Computed values

At the r2SCAN+rVV10 level, trigonal InSiTe₃ (0001) (space group P3̄1m, No. 162) shows a VBM depth below vacuum of 5.43 eV.